SiOCH, modeled as methylated amorphous SiO2 with 2.8 Si-CH3 and 1.4 OH per nm², reaction WF6 → WF5* + F* (opening one of the surface's Si-O bonds), in-plane cell area 1.45 nm² / HSE06-D3(BJ)//r2SCAN+rVV10 (remark: r2SCAN+rVV10 missed its lab check on barriers; one patch of a glass that a learned potential made; the slab may have a lower form) / energy barrier with respect to the adsorbed state 1.12 eV / ETS relative to the separated reactants 0.55 eV
otherwise Cl-covered Si(001)-2×1, reaction SiH2Br2(g) → SiH2Br* + Br* (dissociative adsorption) at the two atoms of one dimer (bare Si and bare Si), 2.36 nm² cell / RPBE//r2SCAN+rVV10 (remark: r2SCAN+rVV10 missed its lab check on barriers) / ΔE‡ relative to the adsorbed reactants 0.11 eV / TS energy relative to isolated reactants 0.11 eV / reverse activation barrier Ea,r 1.35 eV